Computed values

Task: estimate the r2SCAN+Gutzwiller result for HfN4Ti4 [I4/m].
Answer: m*/m_band (Gutzwiller approximation) 1.06, Sommerfeld constant per mole of formula units from the Gutzwiller method 10.3 mJ/(mol K²) and single-axis root-mean-square local moment of the most magnetic atom in the Gutzwiller approximation 1.44 Bohr magnetons

Task: estimate the r2SCAN+Gutzwiller result for CoHf4N2 [Cmcm].
Answer: m*/m_band (Gutzwiller approximation) 1.04, Sommerfeld constant per mole of formula units from the Gutzwiller method 7.4 mJ/(mol K²) and single-axis root-mean-square local moment of the most magnetic atom in the Gutzwiller approximation 1.29 Bohr magnetons